We ran MACE-MPA-0 (machine-learned potential) on As<sub>3</sub>Cd<sub>4</sub>Rb [P4/mmm, #123] and found that its enthalpy of formation is -0.24 eV/atom.